First-principles data

ordered Ba₀.₅Ca₀.₅O [P4/mmm] by PET-OMat-S (machine-learned potential) (remark: without LO-TO splitting) -> ω_max(Γ) 352 1/cm